DFT results

Within r²SCAN+rVV10, AsI [C2/m, No. 12] is found to have an electron mass (along b) of 0.13 m_e, an electron mass (along a) of 0.32 m_e and an electron mass (normal to the ab plane) of 2.8 m_e.